Crystal & Space group & Case & experiment & Method & Remark & Result \\
\hline
Ag2BaO2 & P-3m1 & - & - & SevenNet-l3i5 (machine-learned potential) & - & K0 73 GPa \\
titanium disilicide & Fm-3m & - & TiSi2 (orthorhombic, Fddd): density = 4.15 g/cm³ & DFT-PBEsol & - & ρ 3.409 g/cm^3; average nearest-neighbor distance 2.544 angstrom; lattice constant a 5.874 angstrom; average distance from the Ti site to its 8 nearest neighbors 2.544 angstrom \\
Ag3Al5 & Amm2 & uniaxial strain ∥ [001]: +1.5% & - & DFT-PBEsol & - & electronic DOS in a window of about ±0.2 eV centered on the Fermi energy 0.342 states/eV per atom; uniaxial stress (+ tensile, − compressive) 0.995 GPa \\
AlInN2 & P3m1 & - & - & DFT-r2SCAN & - & volume 13 Å^3/atom \\
4H-zinc(II) selenide & - & - & - & SevenNet-l3i5 (machine-learned potential) & - & softest optical mode frequency at q = 0 (negative if unstable) 37.93 cm^-1 \\
scheelite-type silver pertechnetate & I4_1/a & uniaxial strain ∥ [001]: +1% & - & DFT-PBE & doubtful & directional harmonic mean hole mass ⟨1/mh*⟩⁻¹ 2.356 m_e \\
K2Li2Se3Te & P3m1 & at 0.5 GPa & - & DFT-PBE & - & volume 29 Å^3/atom \\
CdLiO2 & R-3m & - & - & LAK & - & electronic DOS in a window of about ±0.2 eV centered on the Fermi energy 1.102 states/eV per atom; Fermi-surface average of vF 1.954 10⁵ m/s \\
C3Ge5 & P3m1 & - & - & RPBE & - & calculated VBM–CBM gap 0.0 eV \\
calcite-type lutetium borate & - & - & - & DFT-PBEsol & - & calculated smallest direct gap 5.199 eV \\
Br3Cl3Cs2Mo & R3m & - & - & AM05 & - & electronic DOS in a window of about ±0.2 eV centered on the Fermi energy 0.739 states/eV per atom; spin polarization near the Fermi level 100 %; largest local magnetic moment (spin contribution) 1.712 Bohr magnetons \\
Al3As2InP2 & Pmm2 & uniaxial strain ∥ [100]: +1.6% & - & DFT-PBE & - & effective mass of electrons 0.31 m_e \\